First-principles data

1. amorphous HfO2 with 6.7 OH per nm², reaction OctPO3H2 → C8H18O3P* + H* (by O-H scission; OctPO3H2 = octylphosphonic acid), 2.39 nm² cell: r2SCAN+rVV10 (remark: one patch of a glass that a learned potential made) Bader charge of the reacting Hf atom at the transition state 2.77 e, Bader charge of the reacting H atom at the transition state 0.64 e